Calculated properties

Q: What does DFT-LDA give for MgBeHg2S4 (I-42m)?
A: The volume is 21 Å³ per atom.

Task: estimate the HSE06 hybrid DFT result for ZrNb3C3 (R3m).
Answer: volume 13 Å³ per atom

Task: estimate the r2SCAN+SOC result for Zr₃Sc₃Ru₂Pd₄ (I4/mmm, tetragonal) ((110) plane strained biaxially by +0.8%).
Answer: volume 18 Å³ per atom

Task: estimate the DFT (PBEsol) result for W₃Cu (Pm3̄n, cubic).
Answer: volume 15 Å³ per atom

Task: estimate the SG4 result for LiSr2AgO4 (P4/mmm).
Answer: volume 14 Å³ per atom

Task: estimate the PET-MAD-S 1.6 (machine-learned potential) result for ordered Sr₀.₅Ca₀.₅Mg₂ZnSn (Amm2, orthorhombic).
Answer: volume 25 Å³ per atom

Task: estimate the DFT (PBEsol) result for TiWN (Imma, orthorhombic).
Answer: volume 12 Å³ per atom

Task: estimate the SevenNet-l3i5 (machine-learned potential) result for Ti₃Pt₂PdIn₂Al (Amm2, orthorhombic).
Answer: volume 17 Å³ per atom